Calculated properties

TaAlAg4 [F-43m]
functional: HISS
lowest Γ-point phonon frequency excluding acoustic modes (imaginary reported as negative): -67.18 cm⁻¹

Ba4Ag [Pm-3m]
functional: DFT-PBEsol
lowest Γ-point phonon frequency excluding acoustic modes (imaginary reported as negative): 34.65 cm⁻¹

NbMoCuAl3 [R3m]
functional: DFT-PBEsol
lowest Γ-point phonon frequency excluding acoustic modes (imaginary reported as negative): 127.8 cm⁻¹

disilver trioxide (Ag2O3) [Fdd2]
functional: DFT-r2SCAN
lowest Γ-point phonon frequency excluding acoustic modes (imaginary reported as negative): 107.8 cm⁻¹

cubic Cs2NaAlF6 [Fm-3m], +1% biaxial strain in the (001) plane
functional: PET-OMat-S (machine-learned potential)
lowest Γ-point phonon frequency excluding acoustic modes (imaginary reported as negative): 77.21 cm⁻¹

ordered Cs0.5Li0.5I [P4/nmm], -3% uniaxial strain along [001]
functional: GAM
lowest Γ-point phonon frequency excluding acoustic modes (imaginary reported as negative): 12.53 cm⁻¹
mean clamped-ion dielectric constant: 3.071
static refractive index n(0) averaged over directions: 1.752
birefringence Δn (n_e − n_o): -0.026

intermetallic ScIrCo4 [F-43m]
functional: DFT-HSE06
remark: doubtful: the run may have ended in a false, metastable or unconverged electronic or spin state
lowest Γ-point phonon frequency excluding acoustic modes (imaginary reported as negative): -330.0 cm⁻¹

CsRbYInO4 [P2/m]
functional: r2SCAN+D3(BJ)
lowest Γ-point phonon frequency excluding acoustic modes (imaginary reported as negative): 60.84 cm⁻¹
mean clamped-ion dielectric constant: 3.817
static refractive index n(0) averaged over directions: 1.954